Calculated properties

an O vacancy near the interface of Al2O3 on 4H-SiC(0001), 1.8 Å into the amorphous Al2O3 from interface 2, the C face, (000-1), of 4H-SiC against Al2O3, at a site bonded to 3 Al | HSE (remark: one site in one model; this method missed its lab check) | spacing of the (q/q−1) and (q+1/q) charge transition levels, U_eff = ε(q/q−1) − ε(q+1/q), at q = 0 1.24 eV
near-interfacial interstitial H in a stack of nitrided SiO<sub>2</sub> on the polar faces of 4H-SiC, 4.9 Å into the 4H-SiC from interface 1, the Si face, (0001), of 4H-SiC against nitrided SiO2, bonded to 1 C + 1 Si at charge +1, bonded to 2 Si at charge -1 | TASK (remark: one site in one model; its depth differs with its charge; the same calculation in HSE06 missed its lab check) | spacing of the (q/q−1) and (q+1/q) charge transition levels, U_eff = ε(q/q−1) − ε(q+1/q), at q = 0 -1.88 eV
missing O atom near the interface of amorphous SiO<sub>2</sub> with amorphous InGaZnO<sub>4</sub>, atomistic model 2, z = 4.4 Å into a-SiO<sub>2</sub> (z = 0 at interface 1), bonding neighbors: 2 Si | HISS (remark: one site in one model; a nearby site is lower; a lower state of another sort isn't counted; not converged with the cell's size; the same calculation in HSE06 missed its lab check) | spacing of the (q/q−1) and (q+1/q) charge transition levels, U_eff = ε(q/q−1) − ε(q+1/q), at q = +1 -0.87 eV
molecular O<sub>2</sub> interstitial defect in amorphous GaZnO (Ga/Zn = 1/5), site bordering a void, molecular O<sub>2</sub> with S = 1 for q = 0, O–Zn bond length 2.40 Å, other O without metal bonds | DD-PBE0 (remark: a learned potential made the glass; not checked against measurements, and a related check on crystals missed; one site in one model) | defect correlation energy U_eff 0.40 eV
H_i close to the Si(001)–Si<sub>4</sub>O<sub>5</sub>N<sub>2</sub> boundary, 0.9 Å on the Si side of interface 2, coordinated by 1 N at charge +1 and by 1 Si at charge -1 | r²SCAN (remark: one site in one model; its depth differs with its charge; the same calculation in HSE06 missed its lab check) | spacing of the (q/q−1) and (q+1/q) charge transition levels, U_eff = ε(q/q−1) − ε(q+1/q), at q = 0 -0.45 eV
self-trapped-hole peroxide state (q = +2) in a-In-Ga-Zn-O with In:Ga:Zn = 3:2:1, on atoms within a few Å of an O site at the top of the valence band, originally bonded to Ga at 1.96 Å, Zn at 1.97 Å, Zn at 2.04 Å, In at 2.32 Å | DD-PBE0 (remark: a learned potential made the glass; not checked against measurements, and a related check on crystals missed; a single hole may be bound too weakly; one site in one model) | defect correlation energy U_eff -0.51 eV
N_O defect in a-In-Ga-Zn-O with a cation ratio of In:Ga:Zn = 1:1:4, on a host O site, original nearest neighbours Ga (1.85 Å), Ga (1.85 Å) and Zn (1.92 Å) | HSE (remark: a learned potential made the glass; not checked against measurements, and a related check on crystals missed; a single hole may be bound too weakly; one site in one model) | defect correlation energy U_eff 0.19 eV
self-trapped-hole peroxide state (q = +2) in a-In-Ga-Zn-O with In:Ga:Zn = 1:3:2, within a few Å of a VBM O site, initial bond lengths: O–Ga 1.91 Å, O–Zn 1.94 Å, O–In 2.02 Å | HSE (remark: a learned potential made the glass; not checked against measurements, and a related check on crystals missed; a single hole may be bound too weakly; one site in one model) | defect correlation energy U_eff -0.55 eV
self-trapped hole center in a-In<sub>2</sub>O<sub>3</sub> (peroxide configuration, q = +2), within a few Å of an O site at E<sub>V</sub>, initial d(O–In) = 2.09, 2.15, 2.25 Å | HISS (remark: a learned potential made the glass; not checked against measurements, and a related check on crystals missed; a single hole may be bound too weakly; one site in one model; includes a lasting rearrangement of the glass) | defect correlation energy U_eff -0.61 eV
As_2O≡Ga• centre near the interface of Al<sub>2</sub>O<sub>3</sub> on Ga-terminated GaAs(001), interface 1 (cation-terminated upper (001) face of GaAs under Al<sub>2</sub>O<sub>3</sub>), 0.7 Å into GaAs | HISS (remark: one site in one model; the same calculation in HSE06 failed its lab check on Si and SiC) | spacing of the (q/q−1) and (q+1/q) charge transition levels, U_eff = ε(q/q−1) − ε(q+1/q), at q = 0 -0.14 eV
interstitial O<sub>2</sub> molecule in InGaZnO<sub>4</sub> (amorphous, 3 K/ps cooling), at a site beside a void where it rests at charge 0 as a triplet O2 molecule, with O bonded to Zn at 2.25 Å, and O bonded to In at 2.52 Å | HSE06 (relaxed in HSE06) (remark: a learned potential made the glass; not checked against measurements, and a related check on crystals missed; one site in one model) | defect correlation energy U_eff 0.50 eV
O interstitial in an amorphous In-Zn mixed oxide (In:Zn = 1:2 by moles of metal), at a site where it rests at charge 0 as a peroxide ion, with O bonded to Zn at 1.97 Å, In at 2.09 Å, and O bonded to Zn at 2.06 Å, Zn at 2.12 Å, Zn at 2.18 Å | HSE06 (relaxed in HSE06) (remark: a learned potential made the glass; not checked against measurements, and a related check on crystals missed; one site in one model; a lower form of another sort isn't counted) | defect correlation energy U_eff -0.61 eV
a Si vacancy near the interface of SiO2 on Si0.75Ge0.25(001) strained to Si, 0.6 Å into the Si0.75Ge0.25 from interface 2, at a site bonded to 2 O + 2 Si | HISS (remark: one site in one model; includes a wider rearrangement of the stack; not converged with the cell's size; the same calculation in HSE06 missed its lab check) | spacing of the (q/q−1) and (q+1/q) charge transition levels, U_eff = ε(q/q−1) − ε(q+1/q), at q = 0 1.74 eV | spacing of the (q/q−1) and (q+1/q) charge transition levels, U_eff = ε(q/q−1) − ε(q+1/q), at q = -1 -0.82 eV
molecular O<sub>2</sub> trapped interstitially in an amorphous In/Ga/Zn oxide, In:Ga:Zn = 2:1:1, next to a void, where at charge 0 it settles as molecular O<sub>2</sub> in the triplet state, one O lacking metal bonds and the other forming a 2.49 Å bond to Zn | r²SCAN (remark: a learned potential made the glass; not checked against measurements, and a related check on crystals missed; one site in one model; in a larger cell the conduction band may take its electrons; includes a lasting rearrangement of the glass) | defect correlation energy U_eff -0.34 eV
oxygen interstitial defect in amorphous In-Ga-Zn oxide of metal composition In:Ga:Zn = 2:1:2, site of a peroxide dumbbell at defect charge 0, one O lying 2.05 Å from Ga and 2.24 Å from In, its partner 1.91 Å from Ga and 2.21 Å from In | HSE06 (relaxed in HSE06) (remark: a learned potential made the glass; not checked against measurements, and a related check on crystals missed; one site in one model) | defect correlation energy U_eff -0.46 eV
an O vacancy near the interface of amorphous HfO2 on amorphous InGaZnO4, 1.4 Å into the amorphous InGaZnO4 from interface 1, at a site bonded to 1 Ga + 2 Zn | r²SCAN (remark: one site in one model; includes a wider rearrangement of the stack; the carrier is trapped on other atoms nearby; not converged with the cell's size; a lower structure may be missing; the same calculation in HSE06 missed its lab check) | spacing of the (q/q−1) and (q+1/q) charge transition levels, U_eff = ε(q/q−1) − ε(q+1/q), at q = +1 -3.57 eV
interstitial O in amorphous In-Ga-Zn oxide (In:Ga:Zn = 2:1:3), at a site where it rests at charge 0 as a peroxide ion, with O bonded to Zn at 1.99 Å, Zn at 2.01 Å, Zn at 2.41 Å, and O bonded to Zn at 2.05 Å, Zn at 2.18 Å, In at 2.27 Å | HSE (remark: a learned potential made the glass; not checked against measurements, and a related check on crystals missed; a single hole may be bound too weakly; one site in one model; includes a lasting rearrangement of the glass) | defect correlation energy U_eff -0.54 eV
near-interfacial O_i defect in an a-Al<sub>2</sub>O<sub>3</sub>/a-InGaZn<sub>4</sub>O<sub>7</sub> stack, depth of 2.5 Å in amorphous InGaZn<sub>4</sub>O<sub>7</sub> from interface 2, 3 In neighbor(s) in charge state 0, 3 In neighbor(s) in charge state -2 | HISS (remark: one site in one model; includes a wider rearrangement of the stack; the defect moves or rebonds away from this site; not converged with the cell's size; the same calculation in HSE06 missed its lab check) | spacing of the (q/q−1) and (q+1/q) charge transition levels, U_eff = ε(q/q−1) − ε(q+1/q), at q = -1 -1.00 eV
near-interfacial V_O in an amorphous ZrO<sub>2</sub>/Al<sub>2</sub>O<sub>3</sub> bilayer, both layers amorphous, d = 0.6 Å from interface 2 into a-ZrO<sub>2</sub>, first shell 1 Al / 3 Zr | HISS (remark: one site in one model; a nearby site is lower; a lower state of another sort isn't counted; a lower structure may be missing; the same calculation in HSE06 missed its lab check) | spacing of the (q/q−1) and (q+1/q) charge transition levels, U_eff = ε(q/q−1) − ε(q+1/q), at q = +1 -0.05 eV
self-trapped-hole peroxide state (q = +2) in a-In-Ga-Zn-O with In:Ga:Zn = 5:1:3, on atoms within a few Å of an O site at the top of the valence band, originally bonded to Zn at 1.98 Å, Ga at 1.99 Å, Zn at 2.16 Å, In at 2.16 Å | DD-PBE0 (remark: a learned potential made the glass; not checked against measurements, and a related check on crystals missed; a single hole may be bound too weakly; one site in one model) | defect correlation energy U_eff -0.96 eV
O interstitial near the SiO<sub>2</sub>/Si<sub>3</sub>N<sub>4</sub> interface, depth of 2.4 Å in amorphous Si<sub>3</sub>N<sub>4</sub> from interface 1, 2 Si neighbor(s) in charge state 0, 2 Si neighbor(s) in charge state -2 | r²SCAN (remark: one site in one model; the same calculation in HSE06 missed its lab check) | spacing of the (q/q−1) and (q+1/q) charge transition levels, U_eff = ε(q/q−1) − ε(q+1/q), at q = -1 -0.55 eV
molecular O<sub>2</sub> interstitial defect in amorphous InGaO (In/Ga = 1/2), site next to a void, relaxing at q = 0 to triplet O<sub>2</sub> with no O–metal bonds | HSE06 (relaxed in HSE06) (remark: a learned potential made the glass; not checked against measurements, and a related check on crystals missed; one site in one model) | defect correlation energy U_eff 0.34 eV
N vacancy near the interface of a SiO<sub>2</sub> layer on the polar faces of GaN, d = 5.9 Å from interface 2 into GaN, (000-1) N-face of GaN abutting SiO<sub>2</sub>, NN: 4 Ga | HISS (remark: one site in one model; not converged with the cell's size; an unsure charge correction; the same calculation in HSE06 missed its lab check) | spacing of the (q/q−1) and (q+1/q) charge transition levels, U_eff = ε(q/q−1) − ε(q+1/q), at q = +2 -0.44 eV
molecular O<sub>2</sub> trapped interstitially in an amorphous In/Ga/Zn oxide, In:Ga:Zn = 4:1:1, site next to a void, relaxing at q = 0 to triplet O<sub>2</sub> with no O–metal bonds | r²SCAN (remark: a learned potential made the glass; not checked against measurements, and a related check on crystals missed; one site in one model; in a larger cell the conduction band may take its electrons) | defect correlation energy U_eff 0.68 eV
a-Ga<sub>2</sub>O<sub>3</sub> with interstitial O, where at net charge 0 the defect is a peroxide dumbbell, its two O ends bound to Ga at 2.07/2.08 Å and 1.92/1.96 Å respectively | DD-PBE0 (remark: a learned potential made the glass; not checked against measurements, and a related check on crystals missed; a single hole may be bound too weakly; one site in one model) | defect correlation energy U_eff -0.67 eV
N_O defect in a-In-Ga-O (In/Ga = 1/5), on a host O site, original nearest neighbours Ga (1.85 Å), Ga (1.86 Å) and In (2.18 Å) | DD-PBE0 (remark: a learned potential made the glass; not checked against measurements, and a related check on crystals missed; a single hole may be bound too weakly; one site in one model) | defect correlation energy U_eff 0.21 eV
N on O's site in amorphous In-Ga oxide (In:Ga = 2:1), at an O site originally bonded to Ga at 1.90 Å, In at 2.14 Å, In at 2.20 Å, In at 2.43 Å | HSE06 (relaxed in HSE06) (remark: a learned potential made the glass; not checked against measurements, and a related check on crystals missed; one site in one model) | defect correlation energy U_eff -0.29 eV
self-trapped holes (a peroxide at charge +2) in amorphous In-Ga-Zn oxide (In:Ga:Zn = 1:1:2), on atoms within a few Å of an O site at the top of the valence band, originally bonded to Zn at 1.82 Å, Zn at 1.91 Å, In at 2.14 Å | HSE06 (relaxed in HSE06) (remark: a learned potential made the glass; not checked against measurements, and a related check on crystals missed; one site in one model; its electronic state is unsure) | defect correlation energy U_eff -0.32 eV
V_O defect in the interface region of Al<sub>2</sub>O<sub>3</sub> on Al<sub>0.25</sub>Ga<sub>0.75</sub>N(0001), 1.1 Å into amorphous Al<sub>2</sub>O<sub>3</sub> from interface 1, Ga face (0001) of Al<sub>0.25</sub>Ga<sub>0.75</sub>N against Al<sub>2</sub>O<sub>3</sub>, site bonded to 2 Al + 1 Ga | HISS (remark: one site in one model; a lower structure may be missing; the same calculation in HSE06 missed its lab check) | spacing of the (q/q−1) and (q+1/q) charge transition levels, U_eff = ε(q/q−1) − ε(q+1/q), at q = +1 0.11 eV
oxygen interstitial defect in amorphous In-Ga-Zn oxide of metal composition In:Ga:Zn = 10:1:1, site relaxing to a peroxide at q = 0, first O: d(O–In) = 2.23, 2.25 Å, second O: d(O–Zn) = 1.97 Å, d(O–In) = 2.26, 2.41 Å | r²SCAN (remark: a learned potential made the glass; not checked against measurements, and a related check on crystals missed; a single hole may be bound too weakly; one site in one model) | defect correlation energy U_eff -0.06 eV
N_O defect in a-In-Ga-O (In/Ga = 1/1), on a host O site, original nearest neighbours Ga (1.84 Å), Ga (1.84 Å) and In (2.18 Å) | r²SCAN (remark: a learned potential made the glass; not checked against measurements, and a related check on crystals missed; a single hole may be bound too weakly; one site in one model; includes a lasting rearrangement of the glass) | defect correlation energy U_eff 0.25 eV
N_O defect in a-In-Zn-O (In/Zn = 1/3), site-averaged value | HISS (remark: a learned potential made the glass; not checked against measurements, and a related check on crystals missed; a single hole may be bound too weakly) | defect correlation energy U_eff -0.03 eV